Simulation summary

Formula & Space group & System & Functional & Remark & Highest Γ-point phonon frequency [1/cm] \\
\hline
MgZnSi$_2$Sb$_3$P & P1, no. 1 & +1.6% [001] uniaxial strain & PET-MAD-S 1.6+D3(BJ) (machine-learned potential) & without LO-TO splitting & 424 \\